First-principles data

the reaction CH3NH2* → CH2NH2* + H* on Si-terminated HfSi(210) (axes b < c < a) / RPBE//rev-vdW-DF2 / intrinsic activation energy of the surface step, from the adsorbed reactant 1.50 eV / transition-state level on the energy profile, with the gas-phase reactant as zero 0.59 eV
the gas-phase dissociative electron attachment e⁻ + AlCpH2 → AlCpH + H⁻ / CCSD(T)//ωB97X-D3(BJ) (remark: not checked against measurements) / reaction threshold energy from thermochemistry at 0 K 2.64 eV
*SiH4 → *SiH3 + *H on Mo(110) predosed with fluorine to 7.1 atoms nm⁻², 1.12 nm² cell / r2SCAN+rVV10//rev-vdW-DF2 (remark: not checked against measurements; the layer rearranges into a higher form than its reference, and a lower one may exist; an adsorbed state may be short-lived; it may split as it lands) / ΔE of reaction with adsorbates at infinite separation -0.18 eV
reaction SiH2SiH2* → 2 SiH2* on Si-terminated C49-TiSi2(021) (axes a < c < b) / rev-vdW-DF2 (remark: this method missed its lab check; the saddle has no imaginary mode on a rigid slab; an earlier saddle may be higher) / intrinsic activation energy of the surface step, from the adsorbed reactant 0.68 eV